- O₆UV₂ in P3̄1m, trigonal, neutral O vacancy defect, 27-atom cell, from the pure elements: PBEsol formation energy E_f 5.06 eV
- ScGa3Al2N6 in R3, neutral Al vacancy (site 1 of 2), 48-atom cell, from the pure elements: PBEsol formation energy E_f 9.39 eV
- AlC₂CsO₆ in R3̄, rhombohedral, neutral Ar interstitial, 40-atom cell, from the pure elements: PET-OMat-S (machine-learned potential) formation energy E_f 2.00 eV
- TaRhNi4 in F-43m, neutral Ta vacancy, 24-atom cell, from the pure elements: AM05 (remark: doubtful: it includes the strain energy of another functional's geometry) formation energy E_f 6.04 eV
- Si₆Ti₉V in P312, trigonal, neutral vanadium interstitial, 32-atom cell, from the pure elements: PET-OMAD-S (machine-learned potential) formation energy E_f 2.27 eV
- Ca₂Ge₃Ir₄Zn in P4̄m2, tetragonal, neutral Ir vacancy defect (site 3 of 3), 30-atom cell, from the pure elements: HSE06 (remark: doubtful: it includes the strain energy of another functional's geometry) formation energy E_f 0.95 eV
- BiIn₃Te₄ in I4/mmm, tetragonal, neutral In antisite on the Te site (next to 2 Bi and 4 In), 32-atom cell, from the pure elements: PBEsol formation energy E_f 0.54 eV
- Ga₂ScY₂ in P4/mbm, tetragonal, neutral Sc vacancy defect, 30-atom cell, from the pure elements: r2SCAN+SOC formation energy E_f 2.25 eV
- N₃Y₂Zr₂ in P1̄, triclinic, neutral Zr antisite on the Y site, 35-atom cell, from the pure elements: r²SCAN formation energy E_f 0.07 eV
- La2Ni3AgSi4 in P-4m2, neutral Ag-on-La antisite, 30-atom cell, from the pure elements: PBEsol formation energy E_f 4.03 eV
- Se₂Te in C2, monoclinic, neutral Li interstitial, 24-atom cell, Te-rich: r2SCAN+rVV10 (remark: doubtful: it includes the strain energy of another functional's geometry) formation energy E_f -0.78 eV
- Ag₂LiS₄Sb in I4̄, tetragonal, neutral Ag antisite on the Sb site, 32-atom cell, from the pure elements: LAK (remark: doubtful: it includes the strain energy of another functional's geometry) formation energy E_f 3.85 eV
- Rh2Sb in Pnma, neutral Rh vacancy (site 2 of 2), 24-atom cell, Rh-rich: r²SCAN formation energy E_f 0.50 eV
- CoGe₂RuSr in I4̄m2, tetragonal, neutral Co vacancy defect, 25-atom cell, from the pure elements: PBEsol formation energy E_f 1.44 eV
- FeGa₃Ge₂La₃ in P31m, trigonal, neutral H interstitial, 27-atom cell, from the pure elements: HSE06 (remark: doubtful: it includes the strain energy of another functional's geometry) formation energy E_f -3.48 eV
- In3Al2P3As2 in Imm2, neutral In-on-As antisite (next to 4 In), 30-atom cell, from the pure elements: WC (remark: doubtful: it includes the strain energy of another functional's geometry) formation energy E_f 2.24 eV
- Ti5Ru4Al in P4/mmm, neutral H interstitial, 40-atom cell, from the pure elements: HSE06 (remark: doubtful: it includes the strain energy of another functional's geometry) formation energy E_f 0.23 eV
- B₂Co₃Lu in P6/mmm, hexagonal, neutral Co vacancy defect, 36-atom cell, from the pure elements: PET-OMat-S (machine-learned potential) formation energy E_f 2.40 eV
- BaPd2Au4 in I4/mmm, neutral Au-on-Ba antisite, 28-atom cell, from the pure elements: PBEsol (remark: doubtful: two programs disagree under PBEsol) formation energy E_f 3.37 eV
- Ag₃As₂CsRb₂ in R3̄m, rhombohedral, neutral Rb vacancy defect, 32-atom cell, from the pure elements: PET-OMat-S (machine-learned potential) formation energy E_f 0.99 eV
- C₃Ge₄Si₅ in P3m1, trigonal, neutral C vacancy defect (site 2 of 3), 36-atom cell, from the pure elements: r²SCAN formation energy E_f 1.28 eV
- ordered Zr₀.₅Ti₀.₅GeO₄ in Cm, monoclinic, neutral H interstitial, 36-atom cell, from the pure elements: MACE-MPA-0 (machine-learned potential) formation energy E_f -0.77 eV
- Al₂YZn₂ in I4/mmm, tetragonal, neutral Al vacancy defect, 25-atom cell, from the pure elements: HSE06 (remark: doubtful: it includes the strain energy of another functional's geometry) formation energy E_f 1.64 eV
- Ni₃RuY₄ in P4/mmm, tetragonal, neutral Y vacancy defect (next to 4 Ni and 4 Ru), 32-atom cell, from the pure elements: PBEsol formation energy E_f 3.94 eV
- BiIn₃Sb₂Te₉ in P1, triclinic, neutral Bi antisite on the In site (site 1 of 3), 30-atom cell, from the pure elements: OFR2 (remark: doubtful: it includes the strain energy of another functional's geometry) formation energy E_f 0.26 eV
- Ca₂InPd in P4/mmm, tetragonal, neutral Ca vacancy defect, 32-atom cell, from the pure elements: vdW-DF-cx (remark: doubtful: it includes the strain energy of another functional's geometry) formation energy E_f 1.64 eV
- B₂Ba₃Pt₇ in C2/m, monoclinic, neutral Pt vacancy defect (13-fold site), 36-atom cell, from the pure elements: r2SCAN+SOC (remark: doubtful: it includes the strain energy of another functional's geometry) formation energy E_f 1.83 eV
- Cs4ClI3 in Cmmm, neutral I interstitial, 32-atom cell, from the pure elements: HSE06 (remark: doubtful: it includes the strain energy of another functional's geometry) formation energy E_f 0.98 eV
- Cd₂OS in P3m1, trigonal, neutral Cd vacancy defect (next to 1 O), 36-atom cell, from the pure elements: OFR2 (remark: doubtful: it includes the strain energy of another functional's geometry) formation energy E_f 3.49 eV
- Co₇Ge₂Si₂ in P6̄m2, hexagonal, neutral Ge interstitial, 33-atom cell, from the pure elements: OFR2 (remark: doubtful: it includes the strain energy of another functional's geometry) formation energy E_f -0.72 eV
- Br₁₂Ca₂HfTh in Pmm2, orthorhombic, neutral Br vacancy defect (site 8 of 8), 32-atom cell, from the pure elements: r2SCAN+rVV10 (remark: doubtful: it includes the strain energy of another functional's geometry) formation energy E_f 3.18 eV
- spinel CdIn2Se4 in Fd-3m, neutral Cd-on-In antisite, 28-atom cell, from the pure elements: r2SCAN+D4 formation energy E_f 1.26 eV